Simulation summary

Cs2GeF2Br3Cl (Fmm2, orthorhombic) / DFT (PBEsol) (remark: doubtful: the cell and its end members may not have kept one structure) / alloy formation enthalpy from the I4/mmm parent compounds Cs2GeF2Cl4 and Cs2GeF2Br4 2.054 meV/atom